Simulation summary

crystal, space group, theory, result
NaZnF3, "R3c, no. 161", HSE06 hybrid DFT, average electron effective mass 0.50 m_0
Mg4RuCu3, "P4/mmm, no. 123", SevenNet-0 (machine-learned potential), B0 88 GPa